Computed values

Crystal; Case; Method; Remark; Aluminum-27 nuclear quadrupole coupling eQV_zz/h [MHz]; Voronoi spin population of the atom [electrons]
aluminum nitride (AlN); complex of B substituting for Al and an Al vacancy defect, charge -2, spin 1/2, about C1 symmetry, nucleus: Al with 4 N at 1.88 to 1.94 Å, 1.94 Å from the atom with the most spin; PBEsol on HSE06 geometries; -; 4.97; 0.002
α-alumina; complex of C substituting for Al and an O vacancy defect, charge 0, spin 1/2, about C1 symmetry, nucleus: Al with 6 O at 1.82 to 2.01 Å, 2.9 Å from the atom with the most spin; r2SCAN on HSE06 geometries; this charge is never the stable one; 2.93; 0.006